Computed values

Within HSEsol, Pb2CdS3(0 0 1) (Immm) (t_film = 6.1 Å) is found to have a calculated smallest direct gap of 0.481 eV. ZrIrP(1 0 0) (Pnma) (t_film = 16.2 Å) was studied in DFT-HSE06 (remark: doubtful: it includes the strain energy of another functional's geometry), where its surface energy equals 2.61 J/m2. The (110) surface of BaWN3 (C2/m) (14.9 Å film) was studied in DFT-HSE06, where its mean distance to the nearest neighbour equals 1.890 Å, its distance between the film's outermost nuclei equals 14.02 Å and its shortest distance between two atoms equals 1.313 Å. Within r²SCAN+D3(BJ), a sheet of ScBiSb2Se6 (Cm) (1 layer) is found to have an energy of formation of -0.67 eV/atom. Within r²SCAN+SOC, MgY2Ag (P4/mmm) is found to have a density of states within about 0.2 eV of the Fermi level of 0.909 states/eV per atom and a mean Fermi velocity of 3.344 10⁵ m/s. Copper replacing nickel (Cu(Ni)) in VNi2Al (P4/mmm) (1 out of 16) was studied in DFT-r2SCAN, where its substitution energy equals 0.75 eV. Within DFT-PBEsol, tin replacing indium (Sn(In)) in Sr6In2NF (Fm-3m) (1 out of 8) is found to have a substitution energy of -1.09 eV. ZrPdGe (Pnma) was studied in DFT-r2SCAN, where its shear modulus (Hill average) equals 83.76 GPa, its Young's modulus (Hill average) equals 214.0 GPa, its Poisson's ratio (Hill average) equals 0.278, its longitudinal speed of sound in a polycrystal equals 5.582 km/s, its transverse speed of sound in a polycrystal equals 3.097 km/s and its elastic Debye temperature equals 398.4 K. Within DFT-PBEsol, the (001) surface of Ir4Rh3 (I4/mmm) (13.3 Å film) is found to have a density of states within about 0.2 eV of the Fermi level of 1.058 states/eV per atom. ScHf2Zr3N6(0 1 0) (C2/m) (t_film = 9.6 Å) was studied in DFT-HSE06, where its density of states within about 0.2 eV of the Fermi level equals 0.335 states/eV per atom. The (010) surface of TiNb2Mo3 (Amm2) (6.8 Å film) was studied in HISS+SOC, where its density of states within about 0.2 eV of the Fermi level equals 0.881 states/eV per atom. Within r²SCAN+SOC, LaRhIn2(0 0 1) (Cmcm) (t_film = 11.9 Å) is found to have a calculated band gap of 0.00 eV. Phosphorus replacing selenium (P(Se)) (next to 1 Ag and 3 Pt) in Pt2AgSe4 (P2/m) (1 out of 16) was studied in DFT-r2SCAN, where its substitution energy equals 0.49 eV. Y2CF2(11-20) (P-3m1) (t_film = 10.9 Å) was studied in WC, where its electron affinity equals 1.48 eV. ordered Sr3In0.5Al0.5(1 0 0) (I4/mmm) (t_film = 5.7 Å) was studied in DFT-HSE06, where its calculated band gap equals 0.00 eV. Within rVV10, antimony replacing tin (Sb(Sn)) (next to 6 Te) in ZrSnS2Te2 (P3m1) (1 out of 8) is found to have a substitution energy of 0.25 eV. Tantalum replacing niobium (Ta(Nb)) in a sheet of NbTe3 (1 out of 8) was studied in DFT-PBEsol, where its density of states within about 0.4 eV of the Fermi level equals 0.461 states/eV per atom. Within DFT-PBEsol, oxygen replacing fluorine (O(F)) (site 1 of 3) in Cs3YF6 (P-1) (1 out of 18) is found to have a substitution energy of 4.24 eV. Sn substituting for Ga in Ca2GaAl2 (C2/m) (1 in 6) was studied in AM05, where its density of states within about 0.4 eV of the Fermi level equals 0.465 states/eV per atom. Within DFT-r2SCAN, a (100)-oriented film of Sc2Pt2Ga (thickness ≈ 8 Å, indices referred to the ordered cell, In substituted for the outermost Ga) is found to have a work function of 4.36 eV. Within evGW@r²SCAN, the neutral lithium vacancy (V(Li)) in argyrodite Li6PO5Cl (52 atoms per supercell) (remark: doubtful) is found to have a calculated widest gap near the Fermi level of 4.933 eV. Within PBE0, the neutral oxygen vacancy (V(O)) (site 3 of 3) in Ca3MgO4 (Pmmm) (32 atoms per supercell) is found to have a calculated gap between filled and empty levels of 3.056 eV. The neutral iridium vacancy (V(Ir)) (next to 6 Fe and 6 Ir) in FeIr2 (P21/m) (24 atoms per supercell) was studied in DFT-HSE06, where its density of states within about 0.4 eV of the Fermi level equals 0.582 states/eV per atom, its spin polarisation near the Fermi level equals -3.60 %, its net spin moment of the cell equals 0.796 μB and its largest spin moment on one atom equals 3.545 μB. Within DFT-PBEsol, YInSnBr6 (P312) is found to have a volume of 36.0 Å³/atom.